First-principles data

crystal & case & method & remark & greatest force pulling the HCl back [eV/Å] & rise of the HCl at the greatest force [Å] & angle of its flight from the normal (as the HCl comes clear) [degrees] & kinetic energy of its lateral motion (as the HCl comes clear) [eV] & kinetic energy of its rotation and vibration (as the HCl comes clear) [eV] & kinetic energy of the slab (as the HCl comes clear) [eV] \\
\hline
reconstructed a-Al2O3 surface with OH, further modified with 7.2 HCl per nm² & recoil ejection of HCl from the surface, HCl with no covalent bonds to the surface and its Cl outermost, kicked as a whole along the outward normal with 0.3336 eV, 1.11 nm² cell, 0 K, single trajectory & r²SCAN molecular dynamics & may be off, as the trajectory didn't conserve energy well; a learned potential made the glass & 0.17 & 0.61 & 23 & 0.02 & 0.00 & 0.03 \\